DFT results

compound; symmetry; case; measured; theory; remark; result
zirconium copper germanide (ZrCuGe2); No. 129; (111) surface; -; DFT-r2SCAN; -; vacuum work function 4.39 eV
P63/mmc C(0001) on Pnma LaBO3(100); -; -; -; r²SCAN+rVV10 with HSE06 band edges; this method failed a lab check: a barrier's change between two metals on one substrate; "Schottky barrier height for electrons 4.34 eV; Schottky barrier height for holes 2.40 eV"
cubic CaO (100)/orthorhombic SrBi2Ta2O9 (100) interface; -; -; -; r²SCAN+rVV10 with HSE06 band edges; -; "E_v(CaO) - E_v(SrBi2Ta2O9) -0.0754 eV; E_c(CaO) - E_c(SrBi2Ta2O9) 1.50 eV"
C2/c LiTa3O8(010) on Pnma Ca2Si(100), fit 3; -; -; -; r²SCAN+rVV10; -; "work per unit area to separate the interface into two free surfaces 1.66 J m-2; minimum atom–atom distance between film and substrate 2.30 Å; dipole-induced potential shift at the interface 1.74 eV"
cubic SrZrO3 (100)/cubic KMgF3 (100); -; -; -; r²SCAN+rVV10; -; "work per unit area to separate the interface into two free surfaces 2.10 J m-2; minimum atom–atom distance between film and substrate 1.96 Å; dipole-induced potential shift at the interface -0.499 eV"
stannite Cu2CdSnTe4 (101)/monoclinic SrAl4O7 (110) interface; -; -; -; r²SCAN+rVV10 with HSE06 band edges; -; "E_v(Cu2CdSnTe4) - E_v(SrAl4O7) 3.10 eV; E_c(Cu2CdSnTe4) - E_c(SrAl4O7) -1.98 eV"
cubic ScS (100)/cubic ZnSe (100); -; -; -; r²SCAN+rVV10; -; "minimum atom–atom distance between film and substrate 2.45 Å; dipole-induced potential shift at the interface -0.930 eV"
monoclinic BiO2 (100)/columbite MgNb2O6 (100); -; -; -; r²SCAN+rVV10; -; "work per unit area to separate the interface into two free surfaces 2.06 J m-2; minimum atom–atom distance between film and substrate 2.04 Å; dipole-induced potential shift at the interface 0.349 eV"
tetragonal TiAl (110) on trigonal BaMg2Sb2 (0001); -; -; -; r²SCAN+rVV10 with HSE06 band edges; this method failed a lab check: a barrier's change between two metals on one substrate; "Schottky barrier height for electrons 0.362 eV; Schottky barrier height for holes 0.804 eV"
Zn0.75Mg0.25Se/ZnS0.25Se0.75 on ZnSe(001); -; -; -; HSE06+SOC; -; "E_c(ZnS0.25Se0.75) - E_c(Zn0.75Mg0.25Se) 0.00179 eV; E_v(Zn0.75Mg0.25Se) - E_v(ZnS0.25Se0.75) -0.113 eV; theoretical band gap of Zn0.75Mg0.25Se 2.54 eV; theoretical band gap of ZnS0.25Se0.75 2.43 eV"
Hf4C3N; No. 166; -; -; DFT-r2SCAN; -; E_f -1.34 eV/atom
R-3m RbLaO2(10-11) on R3m InSe(0001); -; -; -; r²SCAN+rVV10; -; "work per unit area to separate the interface into two free surfaces 0.204 J m-2; minimum atom–atom distance between film and substrate 3.24 Å; dipole-induced potential shift at the interface -1.21 eV"
Fm-3m Al(110) on Fddd BaAu2P4(001); -; -; -; r²SCAN+rVV10; -; minimum atom–atom distance between film and substrate 2.39 Å
CaGa4O7; C2/c; -; -; DFT-r2SCAN; -; "shear elastic modulus 37 GPa; elastic modulus (E) 99 GPa"
delafossite PtCoO2 (0001)/cubic TiC (100), lattice match 2; -; -; -; r²SCAN+rVV10; -; "work per unit area to separate the interface into two free surfaces 4.71 J m-2; minimum atom–atom distance between film and substrate 2.12 Å; work function difference (PtCoO2 minus TiC) 0.934 eV"
cubic PbTe (100)/rock-salt LiF (100) interface; -; -; -; r²SCAN+rVV10 with HSE06 band edges; -; "E_v(PbTe) - E_v(LiF) 5.03 eV; E_c(PbTe) - E_c(LiF) -6.44 eV"
orthorhombic antiperovskite Sr3SiO (100)/cubic YN (100); -; -; -; r²SCAN+rVV10; -; "work per unit area to separate the interface into two free surfaces 0.542 J m-2; minimum atom–atom distance between film and substrate 2.73 Å; dipole-induced potential shift at the interface -0.583 eV"
Co3Ni gate on Al2O3; -; -; -; DFT-r2SCAN; a learned potential made the glass; "metal work function after separation from the dielectric 4.41 eV; work of adhesion W_ad for rigid separation 1.69 J m-2"
cubic GaAs (110)/tetragonal SnO (001); -; -; -; r²SCAN+rVV10; -; "work per unit area to separate the interface into two free surfaces 0.439 J m-2; minimum atom–atom distance between film and substrate 2.77 Å; dipole-induced potential shift at the interface 0.703 eV"
NaNi4Zn8; I4/mmm; (111) surface, no spin; -; DFT-r2SCAN; -; surface energy per unit area 1.33 J m-2
fcc Al (110) on orthorhombic BaCu2Se2 (100), lattice match 2; -; -; -; r²SCAN+rVV10 with HSE06 band edges; this method failed a lab check: a barrier's change between two metals on one substrate; "Schottky barrier height for electrons 0.734 eV; Schottky barrier height for holes 0.955 eV"
Zn (0001) on an orthorhombic perovskite-structured SrHfO3 (001) substrate; -; -; -; r²SCAN+rVV10; this method failed a lab check: a work of adhesion's change between two substrates; "reversible work per unit area to separate the interface into two free surfaces 0.850 J m-2; adhesion energy W_ad (capped at twice the metal's surface energy) 0.851 J m-2; equilibrium wetting angle θ_eq 61.7 °"
TiSi2 (001) (Fddd) on orthorhombic Si2N2O (110), lattice match 4; -; -; -; r²SCAN+rVV10 with HSE06 band edges; this method failed a lab check: a barrier's change between two metals on one substrate; "Schottky barrier height for electrons 3.39 eV; Schottky barrier height for holes 3.26 eV"
TlInS2 (thallium indium disulfide); No. 166; -; -; DFT-r2SCAN; -; E_f -0.70 eV/atom
hexagonal MoS2 (0001)/cubic CaS (100) interface; -; -; -; r²SCAN+rVV10 with HSE06 band edges; -; "E_v(MoS2) - E_v(CaS) -0.151 eV; E_c(MoS2) - E_c(CaS) -2.10 eV"
α-BiTaO4 (010)/orthorhombic AlInN2 (010) [wurtzite (10-10)] interface; -; -; -; r²SCAN+rVV10 with HSE06 band edges; -; "E_v(BiTaO4) - E_v(AlInN2) -0.452 eV; E_c(BiTaO4) - E_c(AlInN2) 1.25 eV"
cubic Fe (100) on rock-salt MgO (100); -; -; Fe on MgO: Schottky barrier for electrons 3.83 eV (from measured valence offset and MgO gap 7.83 eV, XPS core-level), Schottky barrier for holes 4 eV (insulating MgO film, Fermi level to MgO valence band, XPS core-level); r²SCAN+rVV10 with HSE06 band edges; this method failed a lab check: a barrier's change between two metals on one substrate; "Schottky barrier height for electrons 2.21 eV; Schottky barrier height for holes 4.48 eV"
PtSTe/ZrSe2 bilayer; -; -; -; r²SCAN+rVV10 with HSE06 band edges; "unreliable, as it has next to no gap; this method failed a lab check: barrier for holes"; E_v(ZrSe2) - E_v(PtSTe) -0.794 eV
cubic TiRu (110)/cubic NaF (100); -; -; -; r²SCAN+rVV10; -; "minimum atom–atom distance between film and substrate 2.23 Å; dipole-induced potential shift at the interface 2.87 eV"
cubic NaF (100)/cubic MgS (100) interface; -; -; -; r²SCAN+rVV10 with HSE06 band edges; -; "E_v(NaF) - E_v(MgS) -4.54 eV; E_c(NaF) - E_c(MgS) 0.457 eV"
Cd0.625Zn0.375Se/Hg0.125Cd0.6875Mg0.1875S0.25Se0.625Te0.125 heterojunction, (001) orientation, at the in-plane lattice constant of InP; -; -; -; HSE06+SOC; -; "E_c(Hg0.125Cd0.6875Mg0.1875S0.25Se0.625Te0.125) - E_c(Cd0.625Zn0.375Se) -0.166 eV; E_v(Cd0.625Zn0.375Se) - E_v(Hg0.125Cd0.6875Mg0.1875S0.25Se0.625Te0.125) -0.0942 eV; theoretical band gap of Cd0.625Zn0.375Se 1.62 eV; theoretical band gap of Hg0.125Cd0.6875Mg0.1875S0.25Se0.625Te0.125 1.36 eV"
bcc Ta (110)/orthorhombic CaZrO3 (001); -; -; -; r²SCAN+rVV10; -; "minimum atom–atom distance between film and substrate 1.96 Å; dipole-induced potential shift at the interface 1.98 eV"